{"formula": "hexagonal Ti6BP2", "sg": "P-62m, no. 189", "case": "(10-10) surface plane, 16.9 Å slab", "xc": "BLYP", "remark": "doubtful: it includes the strain energy of another functional's geometry", "surface formation energy [J m⁻²]": 1.84}